Calculated properties

Task: estimate the r²SCAN result for a pair made of the H interstitial and the N interstitial in monoclinic HfO2 (remark: H_i–N_i(-2) can rearrange into a lower defect; the host may rearrange around H_i–N_i(-2); H_i–N_i can rearrange into a lower defect; N_i(-3) can rearrange into a lower defect; the host may rearrange around N_i(-3); N_i can rearrange into a lower defect).
Answer: association energy ((H_i-N_i) (q = -2) from H_i (q = +1) + N_i (q = -3), positive if bound) 1.86 eV